First-principles data

TeSe (P1) | HSE06, with r2SCAN's spin-orbit correction | calculated absorber band gap in the cell 0.88 eV; vs experiment: Se0.5Te0.5 (alloy, P3121): optical gap = 0.75 eV (approximate, nominal composition, optical absorption)
Ti2Al (P63/mmc) | DFT (r2SCAN) | relative mass taken up as H2 in the first step 0.41 %
Fe13Co2 (C2/m), (11-1) surface | DFT (r2SCAN) | WF 4.04 eV
Zr2TcIn (Fm-3m) | DFT (r2SCAN) | net spin moment 0.00 Bohr magnetons per atom
ordered Cd0.75Zn0.25Te (I-42m) | HSE06+D3 | calculated minimum direct band gap 1.83 eV | calculated band gap with SOC 1.52 eV | ρ 5.95 g/cm³ | E_hull (compound itself excluded from the hull) 2 meV atom⁻¹
β-Cu2V2O7 (C2/c) | DFT (r2SCAN) | net spin moment 0.00 Bohr magnetons per atom
Sr2GaIrO6 (C2/m) | r2SCAN+DMFT at 600 K, paramagnetic | instantaneous on-site magnetic moment m_inst (DMFT) 1.852 μB | long-time local moment from DMFT 1.38 μB | paramagnetic DMFT band gap 0.0 eV
ThMg2Si2 (P4/mmm) | derived from the RPA on the volume (on r2SCAN's orbitals) | RPA partial density of Th 3.78 g/cm³
Sr3Si2As4 (C2/c), carriers: electrons | PBEsol, with the gap widened to HSE06's | electronic dielectric constant with a scissor shift to the HSE06 band gap 8.7 | static dielectric constant with the band gap corrected to the HSE06 value 15.7
ScAl(BO3)2 (R-3) | DFT (r2SCAN) | average volume per atom 8.9 Å3/atom
α-BiNbO4 | the RPA on formation and cohesion (on r2SCAN's orbitals) | cohesive energy in the random-phase approximation 5.45 eV/atom | formation energy in the random phase approximation -2.23 eV/atom
SrInAl (Pnma) | DFT (r2SCAN) | ρ 4.64 g/cm³ | E_hull (compound itself excluded from the hull) 17 meV atom⁻¹ | crystal binding energy relative to isolated atoms 3.04 eV/atom | density of states at the Fermi energy 0.21 per eV per atom
olivine-type Cd2GeO4 (100) surface | r2SCAN+rVV10 | surface energy σ 1.00 J m⁻²
pseudowollastonite-type SrSiO3 | diffusion Monte Carlo on cohesion (with LDA's fixed nodes) | atomisation energy per atom calculated with diffusion QMC 6.28 eV/atom
Bi5Ir2O12 (C2/m) | DFT (r2SCAN) | E_f -1.12 eV/atom
Ba2H3Br (10-11) surface (P-3m1) | DFT (r2SCAN) | surface energy σ 0.35 J m⁻²